When rhombohedral Fe₆IrAl (space group R3̄m) is calculated with hybrid DFT (HSE06), the calculated E_g is 0.00 eV.
We ran evGW@r2SCAN on rhombohedral La₂CdPtO₆ (space group R3̄) (-2.4% uniaxial strain parallel to [11̄00]) and found that its calculated E_g is 4.05 eV.
We ran DFT (r2SCAN) on tetragonal Ni₉AuSn₂ (space group P4/mmm) and found that its electronic DOS in a window of about ±0.4 eV centered on the Fermi energy is 0.930 states/eV per atom, its spin polarization near the Fermi level is -45.09 % and its highest spin magnetic moment among all atomic sites is 0.639 μB.
When tetragonal Ca₃W₂N₆ (space group I4/mmm) (+2% equibiaxial strain in (001), other strain components zero) is calculated with DFT (r2SCAN), the electronic DOS in a window of about ±0.4 eV centered on the Fermi energy is 0.079 states/eV per atom, the E_strain is 13.15 meV atom⁻¹ and the ⟨σ_∥⟩ (tension positive) is 7.818 GPa.
When Rb4HClBr2 (space group P2/m) is calculated with hybrid DFT (HSE06), the calculated E_g is 4.68 eV.
We ran r2SCAN+SOC on ε-InSe (remark: doubtful: it includes the strain energy of another functional's geometry) and found that its formation enthalpy is -0.68 eV/atom. In experiments on InSe (phase not stated), the formation enthalpy is -118 kJ/mol (powder, 298.15 K, uncertainty 13 kJ/mol, auxiliary data not documented, oxygen combustion calorimetry).
When rhombohedral In₂RuAlO₆ (space group R3̄) (constrained to the Bi₂RuAlO₆ lattice) is calculated with DFT (PBEsol), the magnetic moment per atom is 0.10 μ_B/atom.
When MgTiFe4 (space group F-43m) (-0.5% uniaxial strain along [111]) is calculated with SevenNet-0 (machine-learned potential), the volume per atom is 12.9 Å³ per atom.